First-principles data

ωB97X-D3(BJ) run on gas-phase complex formed between MoCl5 and HN(CH3)2 before protolysis releases HCl and leaves Mo(N(CH3)2)Cl4, spin doublet finished: scissile Mo–Cl bond distance = 2.29 Å, MBO of the Mo–Cl bond that breaks in the reaction = 1.07, scissile H–N bond distance = 1.02 Å, MBO of the H–N bond that breaks in the reaction = 0.94, Mo–N separation for the bond created by the reaction = 2.31 Å, Mayer bond order (MBO) of the Mo–N bond created during the reaction = 0.44
ωB97X-D3(BJ) run on precomplex for the vapor-phase addition of MoCl5 to cyclic NHSiH2NHSiH2 forming Mo(NHSiH2NHSiH2Cl)Cl4, doublet; second reactant: a molecular model of a silazane ring of two Si; surface modeled: silicon nitride finished: scissile Mo–Cl bond distance = 2.31 Å, MBO of the Mo–Cl bond that breaks in the reaction = 1.08, scissile Si–N bond distance = 1.81 Å, MBO of the Si–N bond that breaks in the reaction = 0.84, Mo–N separation for the bond created by the reaction = 2.22 Å, Mayer bond order (MBO) of the Mo–N bond created during the reaction = 0.47
ωB97X-D3(BJ) run on transition state of the gas-phase reaction MoOCl4 + Si(NH2)(OSiH3)3 → MoO(NHSi(OSiH3)3)Cl3 + HCl, singlet path; second reactant: a molecular model of an amino group on oxide; surface modeled: silicon oxynitride finished: distance between the Mo and Cl atoms of the bond being broken = 2.97 Å, Mo-Cl Mayer bond order (breaking bond) = 0.37, distance between the H and N atoms of the bond being broken = 1.46 Å, H-N Mayer bond order (breaking bond) = 0.20, forming Mo–N bond length = 2.06 Å, Mayer bond order between the bond-forming Mo and N atoms = 0.76
ωB97X-D3(BJ) run on ligand-exchange pathway from MoCl4 + Al(CH3)3 to Mo(CH3)Cl3 + Al(CH3)2Cl in the gas phase finished: distance between the Mo and Cl atoms of the reacting bond in the first reactant = 2.22 Å, Mayer bond order in reactant 1 of the Mo–Cl bond involved in the reaction = 1.12, Hirshfeld atomic charge on molybdenum in reactant 1 = 0.61 e, reacting Al-C bond distance in reactant 2 = 1.96 Å, MBO of the reacting Al–C bond in reactant 2 = 1.05, Hirshfeld charge at the Al center of the second reactant = 0.59 e
ωB97X-D3(BJ) run on gas-phase TS for protolytic formation of Mo(NH2NH)Cl4 from MoCl5 and N2H4 with release of HCl, on the doublet potential energy surface finished: distance between the Mo and Cl atoms of the bond being broken = 2.63 Å, Mo-Cl Mayer bond order (breaking bond) = 0.56, distance between the H and N atoms of the bond being broken = 1.30 Å, H-N Mayer bond order (breaking bond) = 0.34, forming Mo–N bond length = 2.10 Å, Mayer bond order between the bond-forming Mo and N atoms = 1.29
ωB97X-D3(BJ) run on gas-phase abstraction pathway from MoCl4 + CH3 to MoCl3 + CH3Cl finished: distance between the Mo and Cl atoms of the reacting bond in the first reactant = 2.22 Å, Mayer bond order in reactant 1 of the Mo–Cl bond involved in the reaction = 1.12, Hirshfeld atomic charge on molybdenum in reactant 1 = 0.61 e
ωB97X-D3(BJ) run on the gas-phase silylation MoO2Cl2 + SiH4 → MoO2(SiH3)Cl + HCl finished: distance between the Mo and Cl atoms of the reacting bond in the first reactant = 2.24 Å, Mayer bond order in reactant 1 of the Mo–Cl bond involved in the reaction = 1.00, Hirshfeld atomic charge on molybdenum in reactant 1 = 0.89 e, reacting H-Si bond distance in reactant 2 = 1.48 Å, MBO of the reacting H–Si bond in reactant 2 = 0.96
ωB97X-D3(BJ) run on the gas-phase insertion MoOCl3 + SiH2 → MoO(SiH2Cl)Cl2 finished: Mo–Cl distance in the product (broken bond) = 3.68 Å, Mo–Cl Mayer bond order in the product (broken bond) = 0.04, Mo-Si distance in the product (new bond) = 2.49 Å, MBO of the newly formed Mo–Si bond in the product = 0.97, Si-Cl distance in the product (new bond) = 2.05 Å, MBO of the newly formed Si–Cl bond in the product = 1.14
ωB97X-D3(BJ) run on gaseous MoCl(CO)4, name: tetracarbonylchloromolybdenum finished: distance between the molybdenum and chlorine atoms = 2.339 Å, minimum Mo–C distance between central atom and ligand = 1.988 Å, longest Mo–C distance from the central atom to a ligand = 2.110 Å, θ_min(C–Mo–C) = 84 deg, max. bond angle C-Mo-C = 179 deg, smallest C–Mo–Cl valence angle = 89 deg
ωB97X-D3(BJ) run on pre-reactive complex in the gas-phase reaction of MoOCl4 with Si(OCH3)(OSiH3)3 to give MoO(CH3O)Cl3 and SiCl(OSiH3)3, singlet; second reactant: a molecular model of a methoxy group; surface modeled: silica finished: scissile Mo–Cl bond distance = 2.31 Å, MBO of the Mo–Cl bond that breaks in the reaction = 0.99, scissile Si–O bond distance = 1.67 Å, MBO of the Si–O bond that breaks in the reaction = 0.99, Mo–O separation for the bond created by the reaction = 2.48 Å, Mayer bond order (MBO) of the Mo–O bond created during the reaction = 0.16
ωB97X-D3(BJ) run on ligand-exchange pathway from MoOCl4 + SiH2Cl2 to MoH(O)Cl3 + SiHCl3 in the gas phase finished: distance between the Mo and Cl atoms of the reacting bond in the first reactant = 2.27 Å, Mayer bond order in reactant 1 of the Mo–Cl bond involved in the reaction = 1.09, Hirshfeld atomic charge on molybdenum in reactant 1 = 0.82 e, reacting Si-H bond distance in reactant 2 = 1.47 Å, MBO of the reacting Si–H bond in reactant 2 = 0.94, Hirshfeld charge at the Si center of the second reactant = 0.35 e
ωB97X-D3(BJ) run on first-order saddle point along the gas-phase abstraction path from MoCl4 + SiH3 to MoCl3 + SiH3Cl, quartet path finished: distance between the Mo and Cl atoms of the bond being broken = 2.32 Å, Mo-Cl Mayer bond order (breaking bond) = 0.80, forming Si–Cl bond length = 2.48 Å, Mayer bond order between the bond-forming Si and Cl atoms = 0.45